We ran PBEsol on r2SCAN geometries on an added Ru atom in a-SiCN:H (H content 39 at.%) (q = +3, midgap Fermi level, mean over the most stable site in each supercell) (remark: not checked against measurements; the glass is a bond-switching model; charge or spin leaves the guest in some cells; an electronic state is unsure; the glass settled further in some cells) and found that its E_sol (ref. bulk Ru) is 7.34 eV and its solution energy (atomic Ru reference) is -0.43 eV.
When WOCl4 on Ru(0001) precovered with 0.25 ML O in hcp sites, (2×2) cell (adsorbed as the whole molecule, 0.99 per square nanometre) is calculated with vdW-DF2 (remark: at best metastable, as a reacted form is lower in r2SCAN+rVV10), the shortest W-O bond length between adsorbate and surface is 2.08 angstrom.
We ran ωB97M-V//r2SCAN+rVV10 on the reaction O-H* + MoO2Cl2 → O-MoO2Cl* + HCl at a full inhibitor layer of acetic acid (bound by AcOH + OH* → C2H3O2* + H2O; 3.4 per nm²) on amorphous WO3 with 4.1 OH per nm² (a model of tungsten's native oxide) (1.46 nm² cell) (remark: not checked against measurements; one patch of a glass that a learned potential made) and found that its ΔE, separated reactants → adsorbed products is -0.14 eV and its overall energy change of reaction from isolated reactants to isolated products is 0.22 eV.
We ran scalar-relativistic r2SCAN on the Be–Co pair (neutral atoms, isolated) (lowest electronic state identified) and found that its ε_HOMO(R = 0.1 Å) is -3.44 eV, its ε_HOMO(R = 0.125 Å) is -3.33 eV, its ε_HOMO(R = 0.15 Å) is -3.26 eV, its ε_HOMO(R = 0.2 Å) is -3.20 eV, its ε_HOMO(R = 0.25 Å) is -3.18 eV and its ε_HOMO(R = 0.3 Å) is -3.16 eV.
When substitutional Hf at the Ta site 0.8 Å below the Si-terminated TaSi2(10-12) surface is calculated with r2SCAN+rVV10 on rescaled rev-vdW-DF2 geometries (remark: the same calculation in rev-vdW-DF2 missed its lab check on pure metals), the substitution energy of Hf for Ta relative to bulk Hf and bulk Ta is -0.20 eV and the E_segr from a like site at 4.2 Å depth to this site (negative if exothermic) is -0.26 eV.
When the V_O–V_O center in bixbyite Sc2O3 (lowest-energy configuration for each charge state) is calculated with HSE06 (remark: not checked against measurements), the charge-state transition level (1+/0) referenced to the VBM is 4.41 eV, the pressure dependence of the (+1/0) level above EV, d(ET − EV)/dP is -4 meV/GPa and the shift per unit pressure of the (+1/0) trap depth measured from the conduction band edge, EC − ET is 12 meV/GPa.
When the N–Xe pair (neutral atoms, isolated) (energies in the center-of-mass system, collision at zero impact parameter, lowest state found) is calculated with scalar-relativistic MP2 (remark: not checked against measurements), the distance of closest approach at 1 eV is 2.373 angstrom, the distance of closest approach at 3 eV is 1.796 angstrom, the distance of closest approach at 10 eV is 1.436 angstrom, the distance of closest approach at 30 eV is 1.195 angstrom, the distance of closest approach at 100 eV is 0.934 angstrom and the distance of closest approach at 300 eV is 0.683 angstrom.
When substitutional Ag on the N site in trigonal Ta₂N (ditantalum nitride) (space group P3̄1m, no. 162) (most favorable crystallographically distinct site) is calculated with optB86b-vdW on r2SCAN geometries (remark: not checked against measurements), the dissolution energy of Ag with bulk Ag and N2 as reference states is 9.51 eV.
When CH3OH(ads) → CH3O(ads) + H(ads) on Si-terminated PtSi(011) (axes b < a < c) is calculated with rev-vdW-DF2 (remark: this method missed its lab check), the energy barrier for the surface reaction from the adsorbed initial state is 0.29 eV and the apparent activation energy relative to the gas-phase reactant is -0.52 eV.
We ran transition-state theory on r2SCAN+rVV10 on the reaction Hf(OtBu)4 → Hf(OtBu)3* + OtBu* (Hf(OtBu)4 = tetrakis(tert-butoxo)hafnium) at a full inhibitor layer of butanal (bound by butanal → C4H7O* + ½ H2; 4.0 per nm²) on clean W(110) (1.48 nm² supercell, gas pressure 10 Pa) (remark: not checked against measurements; from a constrained structure, not a true saddle; with estimated vibrations) and found that its log10 of the prefactor of the reaction from the adsorbed state in s⁻¹ at 250 °C is 9.8 and its decadic logarithm of the rate coefficient in s⁻¹ for reaction out of the adsorbed state at 250 °C is -41.4.
We ran r2SCAN on Re on Si's site in 4H-SiC (space group P63mc) (on the quasi-cubic site of Si, net spin 2 μB at charge +1 and 1 μB at charge 0) (remark: such values missed their lab check) and found that its photoluminescence linewidth at 0 K for recombination of a conduction-band electron with the defect in charge state +1 is 0.28 eV and its emission FWHM at 0 K for hole capture in charge state 0 is 0.30 eV.
When Cl on O's site in amorphous In-Ga-Zn oxide (In:Ga:Zn = 10:1:1) (at an O site originally bonded to Ga at 1.86 Å, In at 2.18 Å, In at 2.24 Å, In at 2.28 Å, Fermi level at the conduction band minimum, against ½Cl2 and ½O2) is calculated with DD-PBE0 (remark: a learned potential made the glass; not checked against measurements; one site in one model; includes a lasting rearrangement of the glass), the formation energy in charge state +1 is 1.98 eV.
We ran PBEsol ΔSCF on r2SCAN+rVV10 geometries on a surface O atom (bonded to 3 Al, and to Mo of the adsorbate; 0.1 Å below the adsorbate-free surface's top heavy atom; one of 2 alike) beside the adsorbed product of the step MoCl5 → MoCl4* + Cl* on bare (0001) surface of α-Al2O3 (surface concentration Γ = 0.73 nm⁻²) (remark: its lab check passed, but had no case like this; the product may have lower forms) and found that its O 1s BE (vs. E_vac of the adsorbate-free surface, one-point calibration to experiment) is 536.11 eV and its O 1s core-level shift with respect to the substrate line is 0.65 eV.
We ran HSE06 on Li on Hf's site in HfO2 (space group Pca21) and found that its shortest Li–O separation, defect charge -3 is 2.00 angstrom and its displacement of Li from the lattice site in charge state -3 is 0.33 angstrom.
We ran rev-vdW-DF2 on one molybdenum atom replacing aluminum in the outermost plane of the aluminum-terminated (110) face of gamma-TiAl (orientation given in four-atom-cell notation) (remark: this method missed its lab check on pure metals) and found that its substitution energy of Mo for Al relative to bulk Mo and bulk Al is 1.54 eV and its E_segr from a like site at 5.5 Å depth to this site (negative if exothermic) is 0.85 eV.
We ran r2SCAN + a Boltzmann size-effect model on D022 HfGa3 (space group I4/mmm) ((110) top surface, current in that plane and perpendicular to [1-11], single crystal with fully diffuse surfaces) (remark: not checked against measurements; its bulk resistivity comes from a calculation that missed its lab check) and found that its ρ(295 K) of a square wire, w = h = 5 nm is 38.3 μΩ cm, its ρ(295 K) of a square wire, w = h = 10 nm is 24.7 μΩ cm and its ρ(295 K) of a square wire, w = h = 20 nm is 17.8 μΩ cm.
When N2 on Al-terminated θ-CuAl2(001) is calculated with rev-vdW-DF2 (remark: this method missed its lab check on binding energies; the surface itself rearranges), the free energy of adsorption with harmonic vibrational contributions at 200 °C and 10 Pa is 0.75 eV, the free energy of adsorption with harmonic vibrational contributions at 300 °C and 10 Pa is 1.00 eV and the free energy of adsorption with harmonic vibrational contributions at 400 °C and 10 Pa is 1.25 eV.
When an O atom (bonded to 3 Ga and 1 Zn; 2.55 Å from the defect) at an O vacancy (charge +2; the missing O was bonded to 3 Ga; nearest metals Ga at 2.3 Å, Ga at 2.6 Å, Ga at 2.8 Å, Ga at 2.8 Å and Zn at 2.9 Å) in a-In–Ga–Zn–O with cation ratio In:Ga:Zn = 1:3:2 is calculated with HSE06 on r2SCAN geometries (remark: such values missed their lab check; a learned potential made the glass), the nuclear quadrupole coupling constant C_Q of ¹⁷O is 2.39 MHz.
When the carbon-depositing step CCHNCC* → CCHNC* + C* on the (111) face of nickel is calculated with rev-vdW-DF2 (remark: not checked against measurements), the ΔE of reaction with adsorbates at infinite separation is 0.31 eV.
When 2H-CaGe2 (geometry optimized at the r²SCAN level) is calculated with LAK, the Sharvin conductance per unit area through the (0001) plane is 0.0409 ×10¹⁵ S/m², the Sharvin conductance per unit area through the (10-10) plane is 0.0520 ×10¹⁵ S/m², the Sharvin conductance per unit area through the (11-20) plane is 0.0534 ×10¹⁵ S/m² and the Sharvin conductance per unit area through the (10-11) plane is 0.0521 ×10¹⁵ S/m².
When HCl/graphene (one molecule, free-standing sheet, one C6 ring missing, 6 rim C replaced by N) is calculated with transition-state theory on r2SCAN+rVV10 (remark: not checked against measurements; rough, by a factor of ten or more; no tunnelling), the log10 k (through-sheet barrier-crossing rate k in s⁻¹ per opening, from gas at 1 bar, 25 °C) is -7.1, the log10(prefactor/s⁻¹) for single-pore barrier crossing from the gas (p = 1 bar, T = 25 °C) is 3.7, the log10 k (through-sheet barrier-crossing rate k in s⁻¹ per opening, from gas at 1 bar, 400 °C) is -0.5 and the log10(prefactor/s⁻¹) for single-pore barrier crossing from the gas (p = 1 bar, T = 400 °C) is 4.2.
When CrB-type NbB (space group Cmcm) is calculated with RPBE//rev-vdW-DF2 (remark: not checked against measurements), the heat of formation at 298 K from harmonic phonons is -0.805 eV atom⁻¹.
When a regular Si-N bond near the interface of Si3N4 on Si(001) (0.5 Å into the Si from interface 1, total charge 0, reaction: Si-N + H2 → Si-H + H-N) is calculated with r2SCAN + harmonic transition-state theory (remark: one path at one site in one model; only H's modes are counted; no tunnelling; not checked against measurements), the hydrogen-to-deuterium isotope effect on the forward reaction rate at 125 °C is 2.2, the hydrogen-to-deuterium isotope effect on the forward reaction rate at 400 °C is 2.1, the kinetic isotope effect on the reverse rate constant, kH/kD, at 125 °C is 4.3 and the kinetic isotope effect on the reverse rate constant, kH/kD, at 400 °C is 2.6.
When an O atom (bonded to 3 In and 1 Zn; 3.83 Å from the defect) at an O vacancy (charge 0; the missing O was bonded to 4 In; nearest metals In at 1.5 Å, In at 2.1 Å, In at 2.2 Å, In at 2.6 Å and Zn at 3.7 Å) in a-In–Ga–Zn–O with cation ratio In:Ga:Zn = 5:1:6 is calculated with LAK on r2SCAN geometries (remark: such values missed their lab check; a learned potential made the glass), the nuclear quadrupole coupling constant C_Q of ¹⁷O is -0.81 MHz.